We ran PET-OMat-S (machine-learned potential) on Re3PtFe4 in Fmm2 and found that its bulk modulus B is 262 GPa.

We ran r²SCAN on HfAg5 in P4/mmm and found that its bulk modulus B is 105 GPa.

We ran r²SCAN on B82-Zr2Al in P6_3/mmc and found that its bulk modulus B is 107 GPa.

When Al3Ga3N2P3As in Cm is calculated with PET-OMat-S+D3(BJ) (machine-learned potential), the bulk modulus B is 99 GPa.

We ran SevenNet-l3i5 (machine-learned potential) on RbMnVCl6 in P312 and found that its bulk modulus B is 18 GPa.

We ran PET-OMAD-S (machine-learned potential) on VWTaC3 in P3m1 and found that its bulk modulus B is 317 GPa.

We ran MACE-MPA-0 (machine-learned potential) on SrMg2Zn2O5 in C2/m and found that its bulk modulus B is 95 GPa.

When Mg8RhAu3 in C2/m is calculated with PET-MAD-S 1.6 (machine-learned potential), the bulk modulus B is 72 GPa.

We ran HSE on Hf2Ni2AlSb in I-42d and found that its bulk modulus B is 139 GPa.

When Ca4Ag16BiSb3 in P-43m is calculated with PET-MAD-S 1.6 (machine-learned potential), the bulk modulus B is 66 GPa.

We ran PET-MAD-S 1.6+D3(BJ) (machine-learned potential) on W4S6TeSe in Pm and found that its bulk modulus B is 60 GPa.

We ran PET-OMAD-S (machine-learned potential) on InAlGaP3 in Cm and found that its bulk modulus B is 68 GPa.

When Pd7InSb2As2 in C2/m is calculated with GGA-PBEsol (remark: doubtful: it relaxed to a cell whose proportions differ from the given one's by over 8%), the bulk modulus B is 117 GPa.

When TiTe4 in P4/mcc is calculated with r²SCAN, the bulk modulus B is 30 GPa.

We ran PET-MAD-S 1.6+D3(BJ) (machine-learned potential) on In7GaSe8 in R3m and found that its bulk modulus B is 30 GPa.

We ran GGA-PBEsol on V4Pd in Fmmm and found that its bulk modulus B is 205 GPa.

We ran GGA-PBEsol on Nb2Rh5Pt5 in C2/m and found that its bulk modulus B is 282 GPa.

We ran GGA-PBEsol on TaTiSi in P4/mbm and found that its bulk modulus B is 188 GPa.

We ran GGA-PBEsol on FrRbK2Cl4 in P2/m and found that its bulk modulus B is 17 GPa.

We ran GGA-PBEsol on MgGa2Se2Te2 in P1 and found that its bulk modulus B is 31 GPa.

When BaCuGe3 in Fmm2 is calculated with r²SCAN, the bulk modulus B is 66 GPa.

When Ag2ClI in I-42d is calculated with GGA-PBEsol, the bulk modulus B is 36 GPa.

We ran MACE-MPA-0 (machine-learned potential) on Cu4AlGa3Se2Te6 in P1 and found that its bulk modulus B is 47 GPa.

When KHI2 in I4/mcm is calculated with LDA, the bulk modulus B is 16 GPa.

We ran GGA-PBEsol on Co3SiGe2 in P-3m1 and found that its bulk modulus B is 192 GPa.

When Fe8Ga in I4/mmm is calculated with MACE-MPA-0 (machine-learned potential), the bulk modulus B is 175 GPa.

When Sc3RhPt3 in R-3 is calculated with GGA-PBEsol, the bulk modulus B is 150 GPa.

We ran MACE-MPA-0 (machine-learned potential) on Zr2TiPt2Ni in P2_1/m and found that its bulk modulus B is 142 GPa.

We ran GGA-PBEsol on NaBH3 in P-1 and found that its bulk modulus B is 24 GPa.

We ran GGA-PBEsol on Cs2InBr2Cl3 in Fmm2 and found that its bulk modulus B is 9 GPa.

We ran PET-OMat-S (machine-learned potential) on Ni12Sn3Bi in P4/mmm and found that its bulk modulus B is 158 GPa.

When KZrF5 in Immm is calculated with GGA-PBEsol, the bulk modulus B is 28 GPa.